Calculated properties

At the ωB97M-V//ωB97X-D3(BJ) level, gaseous Ge(OAc)2 (name: bis(acetato)germanium) shows a Ge 4p share of the extra electron's orbital in the rearranged anion of 90 %, a O 2p share of the extra electron's orbital in the rearranged anion of 6 % and a root-mean-square radius of the extra electron's orbital in the rearranged anion of 2.0 Å.
At the ωB97M-V//ωB97X-D3(BJ) level, gaseous Ge(dmamp) (name: (1-dimethylamino-2-methyl-2-propoxo)germanium) shows a Ge 4p share of the extra electron's orbital in the rearranged anion of 90 %, a O 2p share of the extra electron's orbital in the rearranged anion of 7 % and a root-mean-square radius of the extra electron's orbital in the rearranged anion of 2.1 Å.